Formula  Symmetry  System  Functional  Remark  Result
Ag2CdGeTe4  I-4  -  DFT-HSE06  -  volume per atom 32 Å3/atom
FeCoPt2  Cm  -  SevenNet-l3i5 (machine-learned potential)  -  min. optical phonon freq. at Γ (imag. as negative) 69.30 cm^-1
Zr6PtSb2  P31m  As substitutional on Sb, 1 in 12  DFT-PBEsol  -  substitution energy -0.5 eV
(001)-oriented RuNiAl surface  Cmcm  9.4 Å film  DFT (LDA)  -  density of electronic states g(E) within roughly 0.2 eV on either side of the Fermi level 1.057 states/eV per atom
TiRh6Al5  Cmmm  -  PET-MAD-S 1.6 (machine-learned potential)  without LO-TO splitting  highest Γ-point phonon frequency 391 cm^-1
Sc6GaN7  I4/mmm  C substitutional on N (site 1 of 4), 14.3% C  DFT-r2SCAN  doubtful  total spin moment ms of the cell 0.109 Bohr magnetons; maximum site-projected spin moment 0.078 Bohr magnetons
Mo5Se9Te  Cm  sheet, 1 layer  rev-vdW-DF2  -  E_form -0.6 eV/atom
MnV2Co6Ge3  Immm  -  r2SCAN+rVV10  doubtful: it includes the strain energy of another functional's geometry  formation energy referenced to the Fm-3m phases of MnCo2Ge and VCo2Ge -20.61 meV/atom